Crystal & Functional & c$_{33}$ [GPa] & c$_{44}$ [GPa] & c$_{66}$ [GPa] \\
\hline
goslarite (ZnSO$_4$·7H$_2$O) & optB88-vdW & 37.1 & 12.2 & 19.3 \\